Computed values

| Formula | Symmetry | Method | Result |
|---|---|---|---|
| HfTiS$_{4}$ | P-4m2, no. 115 | hybrid DFT (HSE06) | theoretical direct gap E$_{g}$,dir 1.134 eV |
| V$_{2}$ReRu | Fm-3m, no. 225 | MS2 | volume per atom 13 Å3/atom |